Simulation summary

Within LDA, MnCu3Te2Se2 [Cmm2] is found to have a total magnetic moment per atom of 0.26 μ_B/atom. Within r2SCAN, Li8Sn [I4/mmm] is found to have a cell volume per atom of 19.6 Å³ per atom.